Calculations on Ti₄BaSe₈ (R3̄m, rhombohedral) with G₀W₀@r²SCAN yield a G0W0/r2SCAN relative band narrowing at E_F of -4 %, an occupied band width W_occ (G0W0 starting from r²SCAN) of 6.23 eV and a quasiparticle renormalization factor Z at E_F from G₀W₀ on top of r²SCAN of 0.564.

Calculations on Ta₂CaNaO₆ (R32, rhombohedral) with G₀W₀@r²SCAN yield a G0W0/r2SCAN relative band narrowing at E_F of 5 %, an occupied band width W_occ (G0W0 starting from r²SCAN) of 0.61 eV and a quasiparticle renormalization factor Z at E_F from G₀W₀ on top of r²SCAN of 0.637.

Calculations on Na2Ca2Ta3O10 (I4/mmm) with G₀W₀@r²SCAN yield a G0W0/r2SCAN relative band narrowing at E_F of -8 %, an occupied band width W_occ (G0W0 starting from r²SCAN) of 1.28 eV and a quasiparticle renormalization factor Z at E_F from G₀W₀ on top of r²SCAN of 0.608.

Calculations on Cs2MgInBr6 (Fm-3m) with G₀W₀@r²SCAN yield a G0W0/r2SCAN relative band narrowing at E_F of -5 %, an occupied band width W_occ (G0W0 starting from r²SCAN) of 1.54 eV and a quasiparticle renormalization factor Z at E_F from G₀W₀ on top of r²SCAN of 0.545.